near-interfacial V_O in an amorphous Al2O3/SiO2 bilayer, both layers amorphous, at a depth of 2.6 Å in amorphous Al2O3 from interface 1 by DFT-r2SCAN (remark: one site in one model; a metastable level in HSE06; the glass itself may hold the carrier; includes a wider rearrangement of the stack; the same calculation in HSE06 missed its lab check) → -1/-2 CTL referenced to the VBM of amorphous Al2O3 3.80 eV